Computed values

crystal & space group & functional & density of states within about 0.2 eV of the Fermi energy [states/eV per atom] & spin polarization near E$_{F}$ [%] & highest spin moment of any atom [μB] \\
\hline
RhLi$_{2}$Ag$_{2}$O$_{4}$ & C2/m, No. 12 & PBEsol & 0.552 & -49.69 & 0.429 \\